Calculations on one impact of a neutral 50 eV Ar atom on amorphous SiO2 functionalized with 2.1 trimethylsilyloxy and 2.1 OH groups per nm² (θ = 0°, aim point 0.1 Å from the topmost Si atom, impact parameters 1.55 Å to H at 1.8 Å above the top and 1.67 Å to H at 1.9 Å above the top, T = 0 K, at peak force on the projectile) with r2SCAN (remark: not checked against measurements; one trajectory, not a mean; a learned potential made the glass) yield a potential energy change ΔE_pot from the resting slab and far-off projectile of 26.32 eV.
Calculations on one impact of a neutral 5 eV Cl atom on F-terminated Si(100)-(2×1) (one F per dimer atom) (0° incidence (along the normal), aimed 0.1 Å from the top Si atom, passing an F 1.5 Å above the top at 0.59 Å and an Si at the top at 0.10 Å, slab temperature 0 K, at the time the force on the projectile peaks) with r²SCAN+rVV10 on r²SCAN geometries (remark: not checked against measurements; one trajectory, not a mean) yield a potential energy change ΔE_pot from the resting slab and far-off projectile of 1.69 eV.